First-principles data

With SCAN, we obtain for rhombohedral GeSi8C (space group R3m, #160) (ε_[11-20] = -4.5%, uniaxial) an electronic DOS in a window of about ±0.2 eV centered on the Fermi energy of 0.071 states/eV per atom.
With r2SCAN meta-GGA, we obtain for tetragonal Mn-Rh-Co compound MnRh5Co2 (space group I4/mmm, #139) an electronic DOS in a window of about ±0.2 eV centered on the Fermi energy of 1.008 states/eV per atom, a spin polarization P close to the Fermi level of 0.60 % and a maximum atom-resolved spin moment of 3.920 μ_B.
With r2SCAN meta-GGA, we obtain for Ca3MgMo4O16 (space group C2) (+1.5% shear strain between [001] and [010]) a total energy per atom referenced to zero strain of -0.327 meV per atom and a shear stress of -0.384 GPa.
Calculations on tetragonal Si3GeO8 (space group I-42m, #121) with r2SCAN+rVV10 yield a theoretical band gap Eg of 4.53 eV.
With r2SCAN-L, we obtain for cubic Cu-In compound Cu7In (space group Fm-3m, #225) an atomic volume of 13.0 A^3/atom.
Calculations on hexagonal Sr-Ir-In compound SrIr3In2 (space group P6/mmm, #191) with DFT (PBEsol) yield a theoretical band gap Eg of 0.00 eV.
Calculations on orthorhombic Mg-Ti-Cd-Ga compound MgTiCdGa (space group Pmmm, #47) (keeping the MgTiZnGa lattice) with LDA (VWN) yield an electronic DOS in a window of about ±0.2 eV centered on the Fermi energy of 0.439 states/eV per atom and an average vF of 4.360 10⁵ m/s.
Calculations on cubic Nb4CuTe8 (niobium copper telluride) (space group F-43m, #216) with DFT (PBEsol) yield a bulk modulus B of 70 GPa.
Calculations on cubic Sc3FeN (scandium iron nitride) (space group Pm-3m, #221) with r2SCAN meta-GGA yield an electronic DOS in a window of about ±0.2 eV centered on the Fermi energy of 0.649 states/eV per atom, a spin polarization P close to the Fermi level of -10.51 %, a modulus of rigidity (Hill average) of 71.10 GPa, an E_VRH of 175.4 GPa, an elastic stiffness c11 of 196.3 GPa and an elastic stiffness c12 of 66.49 GPa.
With GW (G0W0@PBE), we obtain for monoclinic C8H8N2O2 (space group C2/c, #15) (P = 3 GPa) a theoretical lowest direct band-gap energy E_dir of 3.989 eV.
With SevenNet-l3i5 (machine-learned potential), we obtain for hexagonal V-Rh compound VRh7 (space group P-6m2, #187) an elastic stiffness c44 of 56.76 GPa, a Poisson's ratio (Voigt–Reuss–Hill average) of 0.364, an isotropic aggregate VP of 5.580 km s⁻¹, a speed of sound (shear waves, polycrystal) of 2.578 km s⁻¹ and a θD from the mean sound velocity of 358.9 K.
Calculations on CO2 (space group Pa-3) (at 1 GPa) with HSE06+D3 yield a theoretical lowest direct band-gap energy E_dir of 8.693 eV.
Calculations on monoclinic K2Ge2Br4ICl (space group Pm, #6) with HSE06 hybrid DFT (remark: doubtful: it includes the strain energy of another functional's geometry) yield a formation energy from the elements of -1.15 eV per atom.
With r2SCAN meta-GGA, we obtain for rhombohedral SrMg2Sb2O8 (space group R-3, #148) ((0001) in-plane biaxial strain of +0.75%) an atomic volume of 13.4 A^3/atom.
With LDA+SOC, we obtain for monoclinic Ag2Sb2MnTe6 (space group C2/m, #12) an electronic DOS in a window of about ±0.4 eV centered on the Fermi energy of 0.439 states/eV per atom, a maximum atom-resolved spin moment of 3.591 μ_B and a largest magnitude of the atomic orbital moment μL of 0.084 μ_B.
With BEEF-vdW, we obtain for Sr2AsCl (space group R-3m) a θD from the mean sound velocity of 221.5 K.
Calculations on tetragonal Ti-Ru-Co-Cu compound Ti3RuCoCu (space group I4/mmm, #139) (I4/mmm ordered phase, 100% dissimilar pairs) with DFT (PBEsol) yield a density of 7.468 g/cm^3, an average distance from each atom to its closest neighbor of 2.595 angstrom, a cell parameter a of 4.223 angstrom and a lattice constant c of 18.31 angstrom.
With HSE06+D3, we obtain for monoclinic C4Br2F6Te (space group C2/c, #15) (P = 4.5 GPa) a maximum first-shell bond length around fluorine of 1.335 angstrom and a (V − V0)/V0 of -23.01 %.
With RPA@r2SCAN, we obtain for ZrNbN (space group P4/nmm) a formation energy from the elements of -1.19 eV per atom.
Calculations on beta-Al2TiO5 (space group Cmcm) with r2SCAN meta-GGA yield an electron effective mass m* of 2.55 m_0.
Calculations on tetragonal ZrVNbSb (zirconium vanadium niobium antimonide) (space group I4/mmm, #139) with SOGGA yield an electronic DOS in a window of about ±0.2 eV centered on the Fermi energy of 0.836 states/eV per atom.
With LDA+SOC, we obtain for hexagonal Hf-Rh-Mn-Al compound Hf3RhMn2Al3 (space group P-62m, #189) a net spin moment of 0.26 μB per atom.
Calculations on In2MnZnF6 (space group Fm-3m) with N12 (remark: doubtful: it includes the strain energy of another functional's geometry) yield a formation energy from the elements of -2.06 eV per atom.
Calculations on orthorhombic TiNb2TaSi4 (titanium niobium tantalum silicide) (space group Pmm2, #25) (keeping the TiMo2TaSi4 lattice) with DFT (PBEsol) yield an average distance from each atom to its closest neighbor of 2.590 angstrom and a mean Nb-site bond distance (CN = 12) of 2.775 angstrom.
Calculations on orthorhombic La-Pd-Cd compound La3Pd4Cd4 (space group Immm, #71) with r2SCAN meta-GGA yield a bulk modulus B of 80 GPa.
Calculations on tetragonal BeCd3S4 (beryllium cadmium sulfide) (space group I-42m, #121) (ε_[110] = +1%, uniaxial) with HSE06 hybrid DFT yield a mean lateral strain ε_lat of -0.329 %.
With HSE06 hybrid DFT, we obtain for trigonal Be3Hg3SeTe5 (space group P3m1, #156) (+2% axial strain along [0001] at fixed cross-section) a theoretical band gap Eg of 0.24 eV.
With optB88-vdW, we obtain for rhombohedral Ge2STe (space group R3m, #160) ((0001) in-plane biaxial strain of -1.5%) (remark: without LO-TO splitting) a highest phonon wavenumber at q = 0 (without LO–TO splitting) of 231 1/cm.
With MACE-MPA-0 (machine-learned potential), we obtain for cubic Cd-Pd-Zn compound CdPd2Zn (space group Fm-3m, #225) a frequency of the lowest Γ-point optical mode (negative values denote imaginary frequencies) of 114.1 1/cm.
Calculations on V2SiGe (space group Pmc21) with PET-OMat-S (machine-learned potential) yield a formation energy from the elements of -0.24 eV per atom.
With MS-PBEl, we obtain for orthorhombic Al5PAs3Sb (space group Imm2, #44) an atomic volume of 24.0 A^3/atom.
Calculations on orthorhombic Hf3Pd4Si4 (hafnium palladium silicide) (space group Immm, #71) with HSE12s yield a theoretical band gap Eg of 0.00 eV.